DFT results

Within r²SCAN, substitutional B on the Si site at the C-core 90° Shockley partial in SiC [F4̄3m, No. 216] (Burgers vector 1/6⟨112⟩, line along ⟨110⟩, glide plane (111), core structure: glide set, with the double-period reconstruction, one defect per 12.3 Å of line) (remark: this method missed its lab check in Si) is found to have a binding energy to the dislocation (positive if they attract, Fermi level 0.52 eV above the valence band) of 1.11 eV and a binding energy to the dislocation (positive if they attract, Fermi level 1.72 eV above the valence band) of 0.54 eV.